First-principles data

[GFN1-xTB (tight binding)] rutile (titania), under 10 GPa: theoretical E_gap = 1.47 eV [observed: TiO2 (rutile, P42/mnm) at ambient pressure: band gap = 3.1 eV (nominal reported gap)]
[LDA] InGaAl₂O₆ [R3], (101̄0) biaxial strain, ε = -1.2%: strain energy = 3.426 meV atom⁻¹, mean in-plane normal stress in the tension-positive convention = -4.842 GPa
[optB88-vdW] SbPO₅ [C2/c], [010], [100] shear strain component = +3.6% (remark: doubtful): directionally averaged hole effective mass (harmonic mean) = 4.061 m₀
[PET-OMat-S (machine-learned potential)] SnSi5C6 [R3]: formation energy = -0.04 eV atom⁻¹
[PBE] Hf₂S₃Se [P3m1], +3% biaxial strain in (0001), no Poisson relaxation: directionally averaged hole effective mass (harmonic mean) = 0.390 m₀
[PBEsol] MgZn₂Te₃ [P3m1]: length of lattice vector a = 4.364 angstrom, c lattice constant = 10.80 angstrom, mass density = 5.013 g/cm³, ⟨d_NN⟩ = 2.653 angstrom
[optB88-vdW] Ga3Al3P2As4 [P3m1], +2.25% shear strain between [1-100] and [0001]: theoretical E_gap = 1.08 eV
[PBEsol] In₂PAs [R3m] (remark: doubtful: it includes the strain energy of another functional's geometry): formation energy = -0.20 eV atom⁻¹